DFT results

We ran r2SCAN on r2SCAN+rVV10 geometries on a surface Zr atom (bonded to 6 O, and to Cl of the adsorbate; 1.6 Å below the adsorbate-free surface's top heavy atom) beside intact adsorbed SiMe3Cl on ZrO2(-111) (monoclinic, hydroxylated, bridging OH at 4.5 nm⁻²) (at a coverage of 0.75/nm²) (remark: at best metastable, as a reacted form is lower) and found that its Zr Bader charge (ground state) is 2.63 e and its Bader charge on Zr in the core-hole state, including the charge of the hole is 2.68 e.